| Formula | Space group | System | Method | Remark | Work function φ [eV] |
|---|---|---|---|---|---|
| monoclinic Al7Ca3Mg2 | C2/m, No. 12 | (100)-oriented surface, 9.2 Å film | PBEsol | - | 3.45 |
| hexagonal CuIn3Ir2Mg3 | P-62m, No. 189 | (10-10)-oriented surface, 13.2 Å film | HSE06 | - | 4.11 |
| rhombohedral GeMoO2 | R-3m, No. 166 | (11-20)-oriented surface, 5.6 Å film | r2SCAN+rVV10 | - | 4.31 |
| tetragonal Al4Ca | I4/mmm, No. 139 | (100)-oriented surface, 10.7 Å film | PBEsol+D3 | - | 3.85 |
| monoclinic CoPtSe4 | P2/m, No. 10 | sheet, 2 layers | r2SCAN | - | 5.70 |
| HfZrBiSb | - | (11-20) film, about 10 Å thick, with Pb for the outermost Bi | PBEsol | - | 4.01 |
| orthorhombic Bi7La3 | Cmmm, No. 65 | (100)-oriented surface, 9.7 Å film | LDA | - | 4.32 |
| tetragonal Al5Ni2RuTi2 | P4/mmm, No. 123 | (101)-oriented surface, 5.7 Å film | HSE06 | - | 3.92 |
| tetragonal AgPdSc2 | P4/mmm, No. 123 | (110)-oriented surface, 14.1 Å film | HSE06 | - | 3.50 |
| tetragonal CoNi2Zn | P4/mmm, No. 123 | (110)-oriented surface, 5.3 Å film | PBEsol | - | 4.83 |
| cubic CoGaMnPt | F-43m, No. 216 | (110)-oriented surface, 6.3 Å film | LDA | - | 4.87 |
| orthorhombic NbPdSi | Pnma, No. 62 | (010)-oriented surface, 5.6 Å film | HSE12s | - | 4.45 |
| trigonal C2In2TaTi3 | P3m1, No. 156 | (11-20)-oriented surface, 6.2 Å film | HSE06 | - | 3.54 |
| orthorhombic NiSiZr | Imm2, No. 44 | (100)-oriented surface, 5.9 Å film | LDA | - | 4.44 |
| trigonal AlCoRhRu | P3m1, No. 156 | (11-20)-oriented surface, 5.4 Å film | HSE06 | - | 4.18 |
| BaCrS3 | P63/mmc | (10-10) surface, 17.1 Å film | HSE06 | - | 4.50 |
| triclinic Ag8Cu | P-1, No. 2 | (010)-oriented surface, 9.7 Å film | HSE06 | - | 4.10 |
| HfTiNbN3 | P3m1 | (11-20) surface, 4.6 Å film | HSE06 | - | 3.39 |
| tetragonal IPdTe | P42/mmc, No. 131 | (001)-oriented surface, 5.6 Å film | LDA | - | 5.14 |
| ScAlGe | Cmcm | (100) surface, 3.9 Å film | r2SCAN | - | 3.78 |
| ScNbGe | I4/mmm | (001) surface, 22.2 Å film | HSE12 | - | 2.86 |
| hexagonal CoIn8 | P-62m, No. 189 | (10-10)-oriented surface, 6.7 Å film | LDA | - | 4.33 |
| TaSeTe | P3m1 | sheet, 1 layer | rVV10 | doubtful | 4.77 |
| Co3Ni2Pt4 | - | (100) film, about 8 Å thick (on the ordered crystal's own axes), with Cu for the outermost Pt | r2SCAN | - | 4.37 |
| rhombohedral CoFe6 | R-3m, No. 166 | (0001)-oriented surface, 5.7 Å film | PBEsol+SOC | - | 4.15 |
| rhombohedral CoMgO3 | R-3, No. 148 | (0001)-oriented surface, 9.0 Å film | r2SCAN+rVV10 | - | 7.31 |
| Ba2MgAu6Al | R-3m | (11-20) surface, 10.3 Å film | HSE06 | - | 3.87 |
| tetragonal ordered TiIn0.8Al0.2 | P4/mmm, No. 123 | (101)-oriented surface, 11.6 Å film | HSEsol | - | 3.63 |
| tetragonal MgPd5Zn2 | I4/mmm, No. 139 | (100)-oriented surface, 6.1 Å film | r2SCAN+D3(BJ)+SOC | - | 4.64 |
| orthorhombic Ag2Au3In | Pmmn, No. 59 | (100)-oriented surface, 4.8 Å film | HISS | doubtful | 4.61 |
| PdAu3Cu2In3 | P-62m | (10-10) surface, 19.8 Å film | vdW-DF3-opt1 | - | 4.96 |
| monoclinic MoNiRu | P21/m, No. 11 | (010)-oriented surface, 10.6 Å film | r2SCAN+rVV10 | - | 4.92 |